formula, case, functional, remark, quadrupole coupling C_Q of ⁷¹Ga [MHz], field-gradient asymmetry η
amorphous InGaZnO4 (a-InGaZnO4), "Ga atom (bonded to 5 O; 3.57 Å from the defect) at interstitial H (charge -1; as H on metal; nearest metals Ga at 1.9 Å, In at 1.9 Å, Ga at 3.2 Å, Ga at 3.2 Å and Ga at 3.4 Å)", DFT (r2SCAN), such values missed their lab check; a learned potential made the glass; usually not the lowest form at this charge; includes a lasting rearrangement of the glass, -19.3, 0.48